Calculated properties

Formula; Space group; Case; Method; Remark; Result
the reaction Cu(dmap)2* → Cu(CH3N(CH2)CH2CH(CH3)O)(dmap)* + H* on Al/Cu-terminated θ-CuAl2(101); -; dmap: 1-dimethylamino-2-propoxide; harmonic transition-state theory on optB88-vdW//rev-vdW-DF2; "the same calculation in rev-vdW-DF2 missed its lab check on barriers; the surface itself rearranges; it probably has a faster way to split"; log₁₀(k_−1/s⁻¹), reverse step, per site with θ = 1 for each reacting adsorbate, T = 300 °C -2.2
Pt; Fm-3m; ledge along [010] on the (100)-oriented surface, not reconstructed, height of one monolayer; PBEsol; "the same calculation in r2SCAN+rVV10 missed its lab check; not converged with the slab's thickness or the k-mesh; sensitive to numerical error, as the lowest step costs so little"; step energy ratio β/β_[011] (per unit length) 4.49
A-type La2O3; -; hafnium-zirconium pair (Hf(La)–Zr(La)), most stable configuration of each charge state; HSE06; "the supercell may bias an open shell's anisotropy; not checked against measurements"; "gradient of formation energy against tensile biaxial strain, (001) plane, charge -1, p-type limit (EF at VBM) 155 meV/%; rate of change of the formation energy with uniaxial-stress tensile strain along [100], q = -1, Fermi energy at the valence band edge, lowest value over orientations -69 meV/%; maximum strain derivative of the defect formation energy over orientations, uniaxial tension along [100], charge state -1, Fermi level at the VBM 74 meV/%"
bare α-Al2O3 (0001) substrate; -; S atom (bonded to O and Al of the surface) of adsorbed atomic S, surface concentration Γ = 0.73 nm⁻²; r2SCAN ΔSCF on r2SCAN+rVV10 geometries; "not checked against measurements; less sure, as electrons probably drifted into a level that the hole pulls down"; "ΔEB(S 2p3/2) relative to S bound to 2 H in H2S(g) -2.51 eV; screening term in ΔEB(S 2p3/2) relative to S bound to 2 H in H2S(g) -2.27 eV"
reaction Hf(NH2)Cp2Cl* → HfCp2(NH)Cl* + H* on Hf/N-terminated HfN(100); -; -; optB88-vdW//rev-vdW-DF2; the same calculation in rev-vdW-DF2 missed its lab check; energy barrier for the surface reaction from the adsorbed initial state 1.54 eV
uncoated AlN(10-10) substrate; -; ordered monolayer of the alcohol C4H10O (R-OH → RO* + H*, R = butyl, H* on a surface anion), areal density 3.24 nm⁻², 1-molecule supercell; r2SCAN+rVV10 on rev-vdW-DF2 geometries; "this kind of calculation missed its lab check; such changes were mostly too negative"; WF shift vs. uncoated substrate (flat-band vacuum-level step) -0.30 eV
short-circuited metal-ferroelectric-metal capacitor of P4mm PbTiO3(001) with RuO2-terminated SrRuO3(001) as the metal; -; 17 cation planes thick, ending in PbO, cubic perovskite SrRuO3 strained to fit the film, abrupt single-domain model, with Ca in place of all the outermost cations at its top interface, polarized away from the top interface, at the interface that the polarization points toward; r2SCAN+rVV10; not checked against measurements; "surface density of contacts between the film's O and the electrode's Ru 6.6 per nm²; minimum d(O–Ru) across the interface (film O, electrode Ru) 2.10 angstrom; average O(film)–Ru(electrode) bond length 2.10 angstrom; surface density of contacts between the film's Pb and the electrode's Ru 26.6 per nm²; minimum d(Pb–Ru) across the interface (film Pb, electrode Ru) 3.29 angstrom; average Pb(film)–Ru(electrode) bond length 3.29 angstrom"
reactant adduct of the vapor-phase abstraction step In(CH3)3 + O → In(CH2)(CH3)2 + OH; -; triplet state; r2SCAN-D4//ωB97X-D3(BJ); not checked against measurements; enthalpy at 298 K with respect to the infinitely separated reactants -137.6 kJ mol⁻¹
RuAl; Pm-3m; randomly placed Zn atoms on Ru sites, 2.8 per 100 lattice sites, or 6% of the Ru sites; PBEsol; -; "typical nearest-neighbor distance d(Zn–Zn) 4.68 angstrom; typical shortest Zn–Ru distance for each Zn atom 2.86 angstrom; typical shortest Zn–Al distance for each Zn atom 2.65 angstrom; typical nearest-neighbor distance d(Ru–Ru) 2.96 angstrom; typical shortest Ru–Al distance for each Ru atom 2.54 angstrom; typical nearest-neighbor distance d(Al–Al) 2.90 angstrom"
bixbyite In2O3; -; titanium-oxygen pair (Ti(In)–O(i)), q = +2, S = 1/2, 6-fold coordinated In site with a mean O–In distance of 2.19 Å, approximate C1 symmetry; HSE06; -; "total indium spin population 0.00 electrons; total oxygen spin population 1.02 electrons; total titanium spin population -0.02 electrons"
4H-SiC(0001), with one OH on each top Si atom; -; ordered monolayer of the silanetriol C11H24O3Si (O-H* + R-Si(OH)3 → O-Si(OH)2R* + H2O, R = undec-10-enyl); rev-vdW-DF2; "not checked against measurements; on the hexagonally stacked one of this polytype's two terraces; the silanes aren't cross-linked; a small difference, which magnifies errors"; "differential reaction energy per molecule from 3.49 to 4.07 molecules/nm² (negative = favorable) -1.2 eV; differential reaction energy per molecule from 4.07 to 4.88 molecules/nm² (negative = favorable) 1.9 eV"
free-standing GeO2 in the rutile structure (P42/mnm, (101) slab, thickness = 6 cation layers); -; double-sided adsorption, 6 H2O per side per (2×1) cell of 46 Å²; r2SCAN+rVV10; not checked against measurements; "mean QTAIM charge of the cations in cation plane 1 from the surface (top and bottom averaged) 2.59 e; mean QTAIM charge of the cations in cation plane 2 from the surface (top and bottom averaged) 2.59 e; mean QTAIM charge of the cations in cation plane 3 from the surface (top and bottom averaged) 2.59 e"
oxygen ingress at the stepped (211) face of iridium; -; θ_O = 15.1 nm⁻² (11 atoms/cell), least-bound atom, IS: lowest subsurface minimum at depth ≤ 2.15 Å, FS: lowest minimum at depth 2.15–4.3 Å, rest of the adlayer still adsorbed; BEEF-vdW on rescaled rev-vdW-DF2 geometries; not checked against measurements; zero-point-exclusive overall barrier height 3.71 eV
a-In–Ga–Zn–O with cation ratio In:Ga:Zn = 1:1:2; -; "O atom (neighbours Ga at 1.84 Å (which has 4 O), Zn at 1.95 Å (4 O), In at 2.04 Å (5 O); 2.58 Å from the defect) at interstitial H (charge -1; as H on metal; nearest metals Zn at 1.7 Å, Ga at 1.7 Å, Zn at 2.6 Å, Ga at 3.2 Å and In at 3.3 Å)"; HSE06 ΔSCF on r2SCAN geometries; "not checked against measurements; a learned potential made the glass; usually not the lowest form at this charge; includes a lasting rearrangement of the glass; without the cell's charged background, about 0.2 eV higher per unit of positive charge"; O 1s core-level shift (CLS) from the mean O binding energy in the pristine film -0.86 eV
Ru; Fm-3m; [110] tensile deformation with full transverse and shear relaxation; RPBE; past the first instability in r2SCAN; σ_true at 17.5% tensile strain 33.7 GPa
amorphous ternary oxide containing indium and gallium in a mole ratio of 1 to 5; -; "O atom (bonded to 3 Ga; 3.18 Å from the defect) at interstitial H (charge -1; as H on metal; nearest metals Ga at 1.5 Å, Ga at 3.0 Å, Ga at 3.0 Å, Ga at 3.2 Å and Ga at 3.3 Å)"; r2SCAN; "not checked against measurements; a learned potential made the glass; usually not the lowest form at this charge; without the cell's charged background, about 0.2 eV higher per unit of positive charge; with the core hole its sign may differ"; "initial-state O 1s core-level binding energy shift relative to the O average in the defect-free film 0.09 eV; ΔEB(O 1s, initial state) with respect to the same site in the defect-free cell -0.22 eV"
gaseous Co(OOH)Cl; -; -; ωB97X-D3(BJ); -; molecular dipole moment 2.63 D
gaseous PtCp(OH); -; name: (cyclopentadienyl)(hydroxo)platinum; G0W0@ωB97X-D3(BJ)//ωB97X-D3(BJ); not checked against measurements; "binding energy of occupied level 1, counted from the highest, with levels of like energy grouped 8.0 eV; binding energy of occupied level 2, counted from the highest, with levels of like energy grouped 9.0 eV; binding energy of occupied level 3, counted from the highest, with levels of like energy grouped 9.2 eV; binding energy of occupied level 4, counted from the highest, with levels of like energy grouped 9.6 eV; binding energy of occupied level 5, counted from the highest, with levels of like energy grouped 10.1 eV; binding energy of occupied level 6, counted from the highest, with levels of like energy grouped 12.0 eV"
Ca/Ti co-doped zinc-blende Al0.67Sc0.33N (4.17% Ca and 4.17% Ti, as fractions of cation sites); -; no applied stress, one SQS realization with cell contents Al28Sc16Ti2Ca2N48; r2SCAN+rVV10; -; "mean Bader net atomic charge on aluminum 2.48 e; mean Bader net atomic charge on scandium 1.86 e; mean Bader net atomic charge on calcium 1.41 e; mean Bader net atomic charge on titanium 2.02 e; mean Bader net atomic charge on nitrogen -2.21 e"
amorphous ternary oxide containing indium and zinc in a mole ratio of 1 to 5; -; "Zn atom (bonded to 4 O; 3.97 Å from the defect) at an O vacancy (charge 0; the missing O was bonded to 4 Zn; nearest metals Zn at 1.7 Å, Zn at 1.7 Å, Zn at 1.8 Å, Zn at 2.4 Å and Zn at 3.2 Å)"; HSE06 on r2SCAN geometries; "such values missed their lab check; a learned potential made the glass"; ⁶⁷Zn quadrupole coupling constant (C_Q) 18.2 MHz
TS2 (Ga–N bond cleavage, GaN model cluster Ga(NH2)2(NH3)-NHGa(NH2)2(NH3), aqueous HF + H3O⁺ etchant); -; "3 further explicit waters, etchant at 1 mol/L, its parts already together, a path on which the metal first binds the new group; at this point: Ga-N breaks"; B3LYP-D4/C-PCM; -; "Ga–N distance to the leaving group 3.018 angstrom; imaginary frequency (absolute value) 145 cm^-1"
the reaction HCOOH* → HCO* + OH* on Mo(110) precovered with 1.1 PhMe per nm²; -; 1.75 nm² cell; harmonic transition-state theory on optB88-vdW//rev-vdW-DF2; the same calculation in rev-vdW-DF2 missed its lab check on clean surfaces' barriers; "log10 of the forward rate constant in s⁻¹ at 200 °C 10.5; log10 of the forward rate constant in s⁻¹ at 300 °C 11.0; log10 of the forward rate constant in s⁻¹ at 400 °C 11.4; log₁₀(k_−1/s⁻¹), reverse step, per site with θ = 1 for each reacting adsorbate, T = 300 °C -2.5"
tetrakis(dimethylamido)hafnium(IV) on the clean InAs(110) surface; -; undissociated, 0.64 molecules/nm²; RPBE-D3//r2SCAN+rVV10; the same calculation in r2SCAN+rVV10 missed its lab check; E_ads (negative for stable adsorption) -1.28 eV
gaseous Ni(dmamp)2; -; name: bis(1-dimethylamino-2-methyl-2-propoxo)nickel; binary-encounter-Bethe (BEB) theory on G0W0 levels//ωB97X-D3(BJ); not checked against measurements; "Maxwell-averaged electron ionisation rate coefficient ⟨σv⟩ at Te = 2 eV 1.6e-15 m³/s; Maxwell-averaged electron ionisation rate coefficient ⟨σv⟩ at Te = 3 eV 1.1e-14 m³/s; Maxwell-averaged electron ionisation rate coefficient ⟨σv⟩ at Te = 5 eV 6.4e-14 m³/s; Maxwell-averaged electron ionisation rate coefficient ⟨σv⟩ at Te = 10 eV 3.3e-13 m³/s"